CdTl$_{4}$P$_{4}$S (No. 160); DFT-PBEsol; VRH shear modulus G: 24.02 GPa; E$_{VRH}$: 62.93 GPa; elastic stiffness constant C$_{11}$: 94.99 GPa; elastic stiffness constant C$_{12}$: 39.85 GPa; elastic stiffness constant C$_{13}$: 32.08 GPa; elastic stiffness constant C$_{33}$: 98.94 GPa
Hg$_{4}$Mg$_{2}$SeTe$_{5}$ (No. 8); SevenNet-l3i5 (machine-learned potential); VRH shear modulus G: 11.75 GPa; E$_{VRH}$: 31.62 GPa; maximum zone-centre vibrational frequency of the computational cell: 232.9 1/cm; Poisson's ratio from the Hill-averaged bulk and shear moduli: 0.345; longitudinal sound velocity v$_{l}$ (polycrystalline): 2.837 km s⁻¹; S-wave velocity of the polycrystalline material: 1.381 km s⁻¹
Ca$_{2}$CuAuZn$_{4}$Sn$_{2}$ (No. 38); PET-OMAD-S (machine-learned potential); VRH shear modulus G: 18.99 GPa; E$_{VRH}$: 51.83 GPa; maximum zone-centre vibrational frequency of the computational cell: 226.7 1/cm; formation energy referenced to the I4mm phases of CaAuZn$_{2}$Sn and CaCuZn$_{2}$Sn: -2.267 meV atom⁻¹; Poisson's ratio from the Hill-averaged bulk and shear moduli: 0.365; longitudinal sound velocity v$_{l}$ (polycrystalline): 3.588 km s⁻¹
SrIrZn (No. 187); PET-OMat-S (machine-learned potential); VRH shear modulus G: 24.24 GPa; E$_{VRH}$: 64.66 GPa; elastic stiffness constant C$_{11}$: 124.6 GPa; elastic stiffness constant C$_{12}$: 85.34 GPa; elastic stiffness constant C$_{13}$: 33.81 GPa; elastic stiffness constant C$_{33}$: 74.65 GPa
Y$_{2}$Si$_{3}$Al$_{3}$ (No. 47); MACE-MPA-0 (machine-learned potential); VRH shear modulus G: 43.86 GPa; E$_{VRH}$: 111.4 GPa; Poisson's ratio from the Hill-averaged bulk and shear moduli: 0.270; longitudinal sound velocity v$_{l}$ (polycrystalline): 5.998 km s⁻¹; S-wave velocity of the polycrystalline material: 3.367 km s⁻¹; elastic-constant Debye temperature T$_{D}$: 422.5 K
In$_{3}$GaP$_{2}$Sb$_{2}$ (No. 8); MACE-MPA-0 (machine-learned potential); VRH shear modulus G: 22.10 GPa; E$_{VRH}$: 57.80 GPa; Poisson's ratio from the Hill-averaged bulk and shear moduli: 0.307; Vickers hardness (empirical model): 3.337 GPa; longitudinal sound velocity v$_{l}$ (polycrystalline): 3.958 km s⁻¹; S-wave velocity of the polycrystalline material: 2.087 km s⁻¹
Co$_{2}$Cu$_{2}$Al (No. 139); EAM (force field); VRH shear modulus G: 30.13 GPa; E$_{VRH}$: 81.70 GPa; elastic stiffness constant C$_{11}$: 111.4 GPa; elastic stiffness constant C$_{12}$: 97.34 GPa; elastic stiffness constant C$_{13}$: 94.80 GPa; elastic stiffness constant C$_{33}$: 91.58 GPa
Hf$_{3}$CN$_{2}$ (No. 139); PET-OMAD-S (machine-learned potential); VRH shear modulus G: 167.4 GPa; E$_{VRH}$: 411.0 GPa; elastic stiffness constant C$_{11}$: 466.7 GPa; elastic stiffness constant C$_{12}$: 193.0 GPa; elastic stiffness constant C$_{13}$: 101.1 GPa; elastic stiffness constant C$_{33}$: 541.0 GPa
Ti$_{3}$Pt$_{3}$Ge$_{2}$Pb (No. 119); PET-OMAD-S (machine-learned potential); VRH shear modulus G: 57.49 GPa; E$_{VRH}$: 152.6 GPa; elastic stiffness constant C$_{11}$: 232.9 GPa; elastic stiffness constant C$_{12}$: 88.68 GPa; elastic stiffness constant C$_{13}$: 120.0 GPa; elastic stiffness constant C$_{33}$: 201.1 GPa
Ca2BN2H (R-3m); PET-MAD-S 1.6 (machine-learned potential); VRH shear modulus G: 16.75 GPa; E$_{VRH}$: 44.81 GPa; elastic stiffness constant C$_{11}$: 84.16 GPa; elastic stiffness constant C$_{12}$: 50.86 GPa; elastic stiffness constant C$_{13}$: 26.25 GPa; elastic stiffness constant C$_{33}$: 57.04 GPa
KSr$_{2}$SbO (No. 123); MACE-MPA-0 (machine-learned potential); VRH shear modulus G: 28.29 GPa; E$_{VRH}$: 69.76 GPa; elastic stiffness constant C$_{11}$: 78.18 GPa; elastic stiffness constant C$_{12}$: 32.93 GPa; elastic stiffness constant C$_{13}$: 21.32 GPa; elastic stiffness constant C$_{33}$: 84.42 GPa
Zn$_{2}$ScGa$_{3}$O$_{8}$ (No. 166); SevenNet-0 (machine-learned potential); VRH shear modulus G: 61.35 GPa; E$_{VRH}$: 162.7 GPa; elastic stiffness constant C$_{11}$: 250.8 GPa; elastic stiffness constant C$_{12}$: 115.8 GPa; elastic stiffness constant C$_{13}$: 99.87 GPa; elastic stiffness constant C$_{33}$: 268.0 GPa
Fr2ZnH4 (I4/mmm); SOGGA; VRH shear modulus G: 14.82 GPa; E$_{VRH}$: 34.62 GPa; elastic stiffness constant C$_{11}$: 40.58 GPa; elastic stiffness constant C$_{12}$: 11.43 GPa; elastic stiffness constant C$_{13}$: 7.38 GPa
Ni$_{4}$InSn$_{7}$ (No. 215); DFT-HSE06; VRH shear modulus G: 44.46 GPa; E$_{VRH}$: 114.9 GPa; maximum zone-centre vibrational frequency of the computational cell: 189.9 1/cm; Poisson's ratio from the Hill-averaged bulk and shear moduli: 0.293; longitudinal sound velocity v$_{l}$ (polycrystalline): 4.293 km s⁻¹; S-wave velocity of the polycrystalline material: 2.325 km s⁻¹
Y$_{2}$GeO$_{5}$ (No. 36); MACE-MPA-0 (machine-learned potential); VRH shear modulus G: 43.17 GPa; E$_{VRH}$: 109.2 GPa; Poisson's ratio from the Hill-averaged bulk and shear moduli: 0.264; longitudinal sound velocity v$_{l}$ (polycrystalline): 5.276 km s⁻¹; S-wave velocity of the polycrystalline material: 2.987 km s⁻¹; elastic-constant Debye temperature T$_{D}$: 408.6 K
Cu$_{2}$ZnSiS$_{2}$Se$_{2}$ (No. 5); MACE-MPA-0 (machine-learned potential); VRH shear modulus G: 26.59 GPa; E$_{VRH}$: 70.61 GPa; Poisson's ratio from the Hill-averaged bulk and shear moduli: 0.328; longitudinal sound velocity v$_{l}$ (polycrystalline): 4.767 km s⁻¹; S-wave velocity of the polycrystalline material: 2.413 km s⁻¹; elastic-constant Debye temperature T$_{D}$: 296.1 K